{"formula": "(010)-oriented Li3PaS4 surface", "sg": "P2/c", "xc": "r2SCAN+rVV10", "remark": "about 1.4 eV less on a face of like energy", "EA (semi-local DFT) [eV]": 4.29, "semilocal IP [eV]": 6.27}
{"formula": "Zn2GaO2N", "sg": "Cmc21", "case": "(100) surface", "xc": "r²SCAN", "EA (semi-local DFT) [eV]": 4.29, "semilocal IP [eV]": 5.85}